r2SCAN+rVV10//rev-vdW-DF2 gives adsorbed AlHCl$_{2}$ on Al-terminated NiAl(100) (remark: the same calculation in rev-vdW-DF2 missed its lab check) an adsorption energy (negative if bound) of -2.77 eV and a formation energy (against Al(s), HCl(g) and H2(g)) of -4.45 eV.

r2SCAN gives the metal with the most spin at an O vacancy holding one H (charge 0; with one electron trapped on metals) in a-InGaZnO (In:Ga:Zn = 5:1:6) (remark: not checked against measurements; a learned potential made the glass; this method's Ga and In couplings were 30 to 70% too small in two measured radicals; the isotropic part lacks core polarization; such forms are almost never the stable ones; most sites may ionize in a larger cell; some sites aren't minima in HSE06; some sites have a separate and much higher structure than the next lower charge's) an isotropic ¹¹⁵In hyperfine coupling (mean over 9 sites where that is In) of 3752 MHz, an isotropic ¹¹⁵In hyperfine coupling (lowest of 9 sites where that is In) of 1744 MHz, an isotropic ¹¹⁵In hyperfine coupling (highest of 9 sites where that is In) of 7193 MHz, a scatter (1σ) of the isotropic ¹¹⁵In hyperfine coupling (over 9 sites where that is In) of 1711 MHz, an isotropic ¹¹⁵In hyperfine coupling (mean over the 3 sites where it's bonded to 3 O) of 3569 MHz and an isotropic ¹¹⁵In hyperfine coupling (mean over the 4 sites where it's bonded to 4 O) of 2690 MHz.

RPBE on r2SCAN geometries predicts that vacancy-mediated migration of Ti in RuAl [No. 221] (starting from an Ti_Ru–V_Ru pair, whose minimum-energy arrangement puts Ti on the Al sublattice) (remark: not checked against measurements; the host rearranges differently round the pair and the lone vacancy) has a solute-vacancy binding energy (positive if they attract) of 0.46 eV.

RPBE//r2SCAN+rVV10 gives the etch step (*N)SiF3 + HF(g) + NH3(g) → *NH + NH3(g) + SiF4(g) (HF breaking the last Si-N back bond, with NH3 as the proton's relay; once the site has reacted with 2 HF) on (0001)-oriented β-Si$_{3}$N$_{4}$ capped with F and NH at respective areal densities of 6.0 and 6.0 per nm² (supercell cross-section 1.50 nm²) (remark: r2SCAN+rVV10 missed its lab check on barriers) an activation barrier (from the adsorbed state) of 1.25 eV, a transition-state energy (relative to the separated reactants) of 0.62 eV, a reverse barrier (from the adsorbed products) of 1.82 eV and an overall barrier (largest rise from any state to a later one, desorption included) of 1.25 eV.